Q: What does hybrid DFT (HSE06) give for H_i in the interfacial region of SiO<sub>2</sub> on Si(110) (3.4 Å from interface 2 into the Si, q = +1: bonded to 2 Si, q = -1: bonded to 1 Si) (remark: one site in one model)?
A: The total spin magnetization in charge state 0 is 1 Bohr magnetons, the shortest bond length of the H atom, to Si, charge state 0 is 1.644 angstrom, the Q(H) from IAO analysis, charge state 0 is -0.10 e and the largest atomic Hirshfeld spin population, on Si, charge state 0 is 0.29 Bohr magnetons.

Task: estimate the HSE06+rVV10 on r²SCAN+rVV10 geometries result for one Fe atom on free-standing monolayer 1H-MoSe2 with O in place of one Se of the upper face (remark: the same calculation in r2SCAN+rVV10 missed its lab check).
Answer: E<sub>bind</sub> at the most favourable binding site, free-atom reference, positive when bound 1.37 eV, penetration transition-state energy vs. free atom 0.21 eV, ΔE at the most stable site, relative to an adatom on the defect-free sheet -0.64 eV and relative energy of the pass-through transition state (zero: adatom on pristine sheet) 0.94 eV

Task: estimate the ωB97M-V//ωB97X-D3(BJ) result for the gas-phase ion-pair formation e⁻ + BMe2(OH2) → BMe2⁻ + H2O⁺ + e⁻ (remark: not checked against measurements).
Answer: thermochemical threshold E<sub>th</sub>(0 K) 12.61 eV

Q: What does optB88-vdW//rev-vdW-DF2 give for the reaction AlH2(N(CH3)3)* → AlH(N(CH3)3)* + H* on Ru(0001) (remark: this method puts whole depositions too far uphill)?
A: The reaction energy relative to isolated adsorbed species, without coadsorbate interactions is 0.01 eV.

Q: What does DFT (r2SCAN) give for tetragonal tungsten silicide (r2SCAN lattice parameters and atomic positions)?
A: The G/A (ballistic) across (001) is 0.135 ×10¹⁵ S/m², the G/A (ballistic) across (100) is 0.129 ×10¹⁵ S/m², the G/A (ballistic) across (110) is 0.132 ×10¹⁵ S/m², the G/A (ballistic) across (101) is 0.146 ×10¹⁵ S/m² and the G/A (ballistic) across (111) is 0.140 ×10¹⁵ S/m².

Q: What does HSE06 on r²SCAN geometries give for an O atom (neighbours Zn at 1.92 Å (which has 3 O), Zn at 1.93 Å (4 O), Zn at 1.94 Å (5 O), Zn at 2.19 Å (5 O); 3.39 Å from the defect) at an O vacancy (charge +1; the missing O was bonded to 1 In, 1 Ga and 2 Zn; nearest metals Ga at 1.6 Å, Zn at 2.1 Å, In at 2.3 Å, Zn at 2.7 Å and Ga at 3.4 Å) in a-InGaZnO<sub>4</sub> model prepared by cooling at 270 K/ps (remark: a learned potential made the glass; the structure isn't a minimum in HSE06; this form is never the stable one in HSE06)?
A: The s contribution to the local spin moment in the PAW sphere is 0.003 electrons and the atomic p spin population (PAW sphere) is 0.045 electrons.

Task: estimate the DFT (r2SCAN) result for Al on Hf's site next to interstitial H in monoclinic HfO2 [P21/c] (charge 0, C1 symmetry, local vibrational mode: the 2nd highest of 2, a bend or wag of H across its bond to O).
Answer: wave number within the harmonic approximation 978 cm^-1

Q: What does RPBE//rev-vdW-DF2 give for SiCl* + * → Cl* + Si* on W(110), with * a surface site (remark: not checked against measurements)?
A: The reaction energy relative to isolated adsorbed species, without coadsorbate interactions is -0.33 eV.

Q: What does scalar-relativistic MP2 give for the Zn + Ru system (two neutral atoms in free space) (lowest state found, E(AB) − E(A) − E(B)) (remark: not checked against measurements)?
A: The pair potential V(r) at r = 1.3 Å is 33.56 eV, the pair potential V(r) at r = 1.4 Å is 21.64 eV, the pair potential V(r) at r = 1.5 Å is 13.68 eV, the pair potential V(r) at r = 1.6 Å is 8.268 eV, the pair potential V(r) at r = 1.8 Å is 2.492 eV and the pair potential V(r) at r = 2 Å is 0.207 eV.

Q: What does RPBE give for an epitaxial Al film lattice-matched in plane to bare cubic TaN(100) (remark: the same calculation in r2SCAN+rVV10 missed its lab check on wetting; depends on the slab's thickness, as the crystal is unstable; a layer relaxed to another structure in this method; a soft, vacancy-free slab, unlike the real crystal; the slab's layers can slide, which moves energies by 0.2 eV)?
A: The per-atom energy of deposited monolayer 1 relative to the unstrained bulk metal (negative if the film wets the substrate) is 0.24 eV, the Δγ for the first monolayer, bulk-metal reference is 0.40 J/m² and the E<sub>b</sub> per atom at 1 ML vs. free atoms (positive = bound) is 2.92 eV.

Q: What does DD-PBE0 on HSE06 geometries give for Se on O's site in α-quartz SiO2 [P3221] (charge +1, spin 1/2, about C1 symmetry, nucleus: Se with 2 Si at 2.28 to 2.30 Å, part of the defect and with the most spin) (remark: the isotropic part lacks core polarization)?
A: The A<sub>iso</sub>(⁷⁷Se) is 10.4 MHz and the b(⁷⁷Se) in A∥ = a + 2b is 446 MHz.

Task: estimate the PBEsol on HSE06 geometries result for a pair made of an interstitial Fe atom and a substitutional In atom (Fe<sub>i</sub>–In<sub>Si</sub>) in diamond cubic elemental silicon [Fd-3m, No. 227] (charge +1, spin 2, about Cs symmetry, nucleus: Si with 4 Si at 2.34 to 2.35 Å, 4.83 Å from the atom with the most spin) (remark: another electronic state than HSE06's; not a gapped ground state in this method).
Answer: site spin magnetisation (Voronoi-cell integration) 0.020 electrons

Task: estimate the LAK + Landauer transport result for Ag at the Σ3 (111)[1-10] symmetric tilt grain boundary in bcc Mo (replacing Mo, 5.82 solute atoms per nm²) (remark: the same calculation in r2SCAN missed its lab check on pure metals' clean boundaries; may not be converged).
Answer: segregation-induced change in GB specific resistance 0.619 fΩ m², specific resistance 1.43 fΩ m², mean probability of electron backscattering at the interface 62.3 % and Landauer–Büttiker conductance per unit area 0.4372 ×10¹⁵ S/m²

Task: estimate the r²SCAN+rVV10 result for the etch step SOCl2(g) → Cl (on 1 Si) + SOCl (on 1 N), with the surface's N-Si parted (SOCl2 breaking its S-Cl bond) on clean β-Si<sub>3</sub>N<sub>4</sub>(10-10) surface (1.32 nm² slab model) (remark: charges from the smooth valence density).
Answer: net Bader charge on the atoms originating from the gas, with the products adsorbed -0.49 e

Task: estimate the DFT (r2SCAN) result for tetragonal P42/nmc ZrO<sub>2</sub> with Mg substituting 3.12% of the cation sites and charge-compensating vacancies on 1.56% of the O sites (lattice-matched to the polar phase's (001) plane under -1% biaxial strain, own minimum-energy orientation, cation disorder from a single Zr<sub>31</sub>MgO<sub>63</sub> SQS) (remark: not checked against measurements).
Answer: average high-frequency dielectric constant ε<sub>∞</sub> 5.00

Q: What does PBE0-D3(BJ)//ωB97X-D3(BJ) give for the gas-phase dissociation n-C5H12 → CH3CHCH2CH2CH3 + H (parent molecule: pentane) (remark: not checked against measurements)?
A: The energy required to break the bond at T = 0 K is 3.99 eV.

Q: What does DFT (r2SCAN) give for Al at Hf's lattice site in an m-HfO<sub>2</sub>(001) stack between Ti<sub>3</sub>AlC(001) electrodes (distance 2.8 Å to the electrode's outermost atomic plane, interface 1, bonds to 6 O, 7.5×10¹³ cm⁻²) (remark: one site in one model)?
A: The defect-to-electrode electron transfer (Bader charge analysis) is -0.11, the shortest bond length of the Al atom, to O is 1.77 angstrom and the Bader partial charge of Al is 2.58 e.

Q: What does DFT (PBEsol) give for the band of the Ge-H stretch of GeH bonded to three Ge (2 modes per cell) at the reacting site before the step Si2H6(g) → Si2H5* + H* (at two bonded surface atoms (bare Ge and bare Ge)) on otherwise hydrogen-covered germanium (110) face (A<sub>cell</sub> = 1.4 nm²) (remark: not checked against measurements)?
A: The I<sub>IR</sub> per cell (E ⊥ surface) is 29 km/mol.

Q: What does LAK on r²SCAN geometries give for an O atom (bonded to 4 In; 2.90 Å from the defect) at an O vacancy (charge +2; the missing O was bonded to 3 In; nearest metals In at 2.4 Å, In at 2.6 Å, In at 2.8 Å, In at 3.8 Å and In at 3.9 Å) in In<sub>2</sub>O<sub>3</sub> (amorphous) (remark: such values missed their lab check; a learned potential made the glass; the sign means little, as η is near 1)?
A: The ¹⁷O C_Q is 2.88 MHz.

Q: What does RPBE ΔSCF on r²SCAN+rVV10 geometries give for a surface Ir atom (bonded to 9 Ir, and to Ge of the adsorbate; 0.1 Å above the adsorbate-free surface's top heavy atom) beside the adsorbed product of the step GeH4 → GeH3* + H* on pristine Ir(111) (coverage = 0.98/nm2) (remark: its lab check passed, but had no case like this; the product may have lower forms)?
A: The Ir 4f7/2 core-level binding energy relative to E<sub>F</sub> (calibrated against one experimental peak) is 60.41 eV and the Ir 4f7/2 relative binding energy (substrate line set to zero) is -0.40 eV.

Task: estimate the ωB97X-D3(BJ) result for the product complex for the gas-phase ligand-exchange reaction TaBr<sub>5</sub> + Zn(C<sub>2</sub>H<sub>5</sub>)<sub>2</sub> → Ta(C<sub>2</sub>H<sub>5</sub>)Br<sub>4</sub> + Zn(C<sub>2</sub>H<sub>5</sub>)Br (singlet state).
Answer: distance between the Zn and Br atoms that become bonded in the reaction 2.52 angstrom and MBO(Zn–Br) for the bond formed during the reaction 0.45

Task: estimate the r²SCAN+rVV10 result for wurtzite AlN co-doped with Sr (25% of cation sites) and Ti (25% of cation sites) (no applied stress, one SQS realization with cell contents Al<sub>24</sub>Sr<sub>12</sub>Ti<sub>12</sub>N<sub>48</sub>).
Answer: mean Bader charge on Al atoms 2.48 e, mean Bader charge on Sr atoms 1.44 e, mean Bader charge on Ti atoms 1.98 e and mean Bader charge on N atoms -2.09 e

Task: estimate the CCSD(T)//PBE0-D3(BJ) result for the gas-phase reaction BH2(vinyl) → BH + C2H4 (remark: not checked against measurements).
Answer: ΔH<sub>rxn</sub> at 298 K 356.2 kJ/mol

Q: What does HSE06+rVV10 on r²SCAN+rVV10 geometries give for one Ag atom on a free-standing 1H-MoS<sub>2</sub> sheet with a MoS3 vacancy complex cut from the top side, three S neighbours of the missing Mo being absent (remark: not checked against measurements; leaving the opening costs more)?
A: The through-layer migration barrier for an atom landing on the upper face, relative to its landing site is 0.33 eV and the through-sheet diffusion barrier from below, starting at the landing site is 0.29 eV.

Q: What does PBE0-D3(BJ)//ωB97X-D3(BJ) give for the gas-phase dissociative ionization e⁻ + Se(SiMe3)F → SeF + SiMe3⁺ + 2 e⁻ (remark: not checked against measurements)?
A: The thermochemical threshold E<sub>th</sub>(0 K) is 9.53 eV.

Task: estimate the transition-state theory on r²SCAN+rVV10 (no better than guessing on published processes) result for the initial uptake of triethylaluminium after the inhibitor (dimethylamino)trimethylsilane (100 Pa; a full layer wherever it stays) on bare W(110) versus amorphous Si3N4 with 4.3 NH2 and 4.3 NH per nm² (precursor at 10 Pa) (remark: this method missed its lab check on sticking probabilities; first steps on ideal surfaces, not a film's selectivity; one patch of a glass that a learned potential made; the limits are for a further step that takes 1 s or no time; the slab has a lower form; this approach missed its lab check on selectivity; uptake on W(110) is rough).
Answer: lower limit of the common logarithm of the W(110)-to-Si<sub>3</sub>N<sub>4</sub> uptake-rate ratio at 350 °C -7.3 and upper bound on log10 of the uptake-rate ratio, W(110) to Si<sub>3</sub>N<sub>4</sub>, at 350 °C -5.2

Q: What does r²SCAN+rVV10 + transition-state theory with a kT/h prefactor give for a Si dangling bond (backed by two Si and one O) near the interface of HfO2/SiO2 on Si(001) (0.5 Å into the Si from interface 4, the lower (001) face of Si against SiO2, total charge 0, reaction: among the atoms of Si-H + HF, a step that breaks Si-H, O-H and Hf-F and forms Si-F, Hf-H and H-H) (remark: one path at one site in one model; a more direct path may be much lower; the start differs between HSE06 and r2SCAN; not checked against measurements)?
A: The lg(k<sub>f</sub>/s⁻¹), ZPE-corrected, at 125 °C is -6.3 and the lg(k<sub>f</sub>/s⁻¹), ZPE-corrected, at 400 °C is 1.8.

Task: estimate the transition-state theory on HSE06-D3(BJ)//r²SCAN+rVV10 result for the reaction GeH4(g) → GeH3* + H* (dissociative adsorption; GeH3 goes to the C atom and H to the Si atom) at the two atoms of one dimer (bare Si and bare C) on clean Si(001)-2x1 (lateral cell area of 2.36 nm²) (remark: r2SCAN+rVV10 missed its lab check on barriers).
Answer: log10 of the reaction rate per free site in s⁻¹ from the gas at 1 Torr and 400 °C 4.2, log10 of the reaction rate per free site in s⁻¹ from the gas at 1 Torr and 600 °C 3.9, log10 of the reaction rate per free site in s⁻¹ from the gas at 1 Torr and 800 °C 3.7, log10 of the reaction rate per free site in s⁻¹ from the gas at 1 Torr and 1000 °C 3.6, log10(k/s⁻¹) from the adsorbed state at 400 °C 9.5 and log10(k/s⁻¹) from the adsorbed state at 600 °C 9.9

Q: What does DD-PBE0 + transition-state theory with r²SCAN prefactors give for an O vacancy occupied by two H in amorphous In-Ga oxide with In:Ga = 1:1 (avg. over sites) (remark: a learned potential made the glass; not checked against measurements)?
A: The decimal logarithm of the per-second rate of the lowest-barrier step from two metal-bonded H to one metal-bonded H plus a hydroxyl group at 100 °C, charge 0 is -4.0, the decimal logarithm of the per-second rate of the lowest-barrier step from two metal-bonded H to one metal-bonded H plus a hydroxyl group at 250 °C, charge 0 is 0.9 and the decimal logarithm of the per-second rate of the lowest-barrier step from two metal-bonded H to one metal-bonded H plus a hydroxyl group at 400 °C, charge 0 is 3.7.

Q: What does optB88-vdW//rev-vdW-DF2 give for the surface reaction CH<sub>3</sub>C(O)CHCCH<sub>2</sub>_ads → CH<sub>3</sub>C(O)CHCCH_ads + H_ads on IrAl(110), Al/Ir termination (remark: the same calculation in rev-vdW-DF2 missed its lab check)?
A: The forward barrier E<sub>a</sub>,fwd, referenced to the adsorbed reactant is 0.60 eV and the saddle-point energy with respect to the gaseous reactant is -2.14 eV.

Q: What does ωB97M-V/C-PCM//B3LYP-D4 give for the aqueous cleavage of the Si-C bond of Si(OH)3-CH2NH2 (a cluster model of a low-k film, as made or after a plasma) by water (associative route in pure H₂O, 3 explicit waters in addition to the reactants) (remark: this method missed its lab check)?
A: The overall free-energy barrier ΔG‡ (25 °C, largest climb from the reactants or any earlier minimum) is 98.0 kJ/mol and the per-bond log10 TST rate (rate in s⁻¹) in water alone at T = 25 °C is -4.4.

Q: What does optB88-vdW//rev-vdW-DF2 give for CH<sub>3</sub>C(CH<sub>3</sub>)NCCH on Co/Si-terminated CoSi(100) (remark: the same calculation in rev-vdW-DF2 missed its lab check)?
A: The ΔE<sub>ads</sub> (negative for stable adsorption) is -2.58 eV and the formation energy relative to CH<sub>4</sub>(g), NH<sub>3</sub>(g) and H<sub>2</sub>(g) is 5.21 eV.